Calculated properties

[MS-B86bl] NbAuAl intermetallic (P-6m2), (11-20) surface plane, 10.9 Å slab: computed electronic band gap = 0.00 eV
[HSE06 hybrid DFT] MgZr2N (R3m), (11-20) surface, 9.8 Å film: computed electronic band gap = 0.00 eV
[HSE03] Hf6CuZn5 intermetallic (Immm), (001) surface plane, 20.7 Å slab: computed electronic band gap = 0.00 eV
[r2SCAN meta-GGA] Fe2Ni intermetallic (Pnma), (100) surface plane, 10.0 Å slab: computed electronic band gap = 0.00 eV
[DFT-LDA] iridium nickel germanide (Ir2NiGe4), thin (001)-oriented layer, thickness t ≈ 11 Å (ordered-cell indices), Co substitution at the outermost Ir sites: computed electronic band gap = 0.00 eV
[r2SCANh] Hg2AlGa3Se4Te4 (C2): computed electronic band gap = 1.60 eV
[SCAN] Ru2Al3 intermetallic (Fmmm): computed electronic band gap = 0.00 eV
[HSEsol+SOC] BaMg intermetallic, thin (101)-oriented layer, ca. 12 Å thick, outermost barium exchanged for lanthanum: computed electronic band gap = 0.00 eV